| crystal | symmetry | case | method | minimum Pt–N interatomic distance in charge state +3 [angstrom] | Δr(Pt) from the lattice site, q = +3 [angstrom] | minimum Pt–N interatomic distance in charge state +2 [angstrom] | Δr(Pt) from the lattice site, q = +2 [angstrom] | minimum Pt–N interatomic distance in charge state 0 [angstrom] | Δr(Pt) from the lattice site, q = 0 [angstrom] |
|---|---|---|---|---|---|---|---|---|---|
| YAl3N4 | Cm | Pt on Al's site, an ordered alloy, on the 2a site with 4 N neighbours at a mean 1.95 Å | DD-RSH-CAM | 1.80 | 0.60 | 1.91 | 0.77 | 1.98 | 0.27 |